Calculated properties

According to PET-OMAD-S (machine-learned potential), α-CsCl (space group Pm-3m) (at 4.5 GPa) has a bulk modulus of 40 GPa. Measurements on CsCl (Pm-3m) find a bulk modulus of 18.2 GPa (isothermal, zero pressure).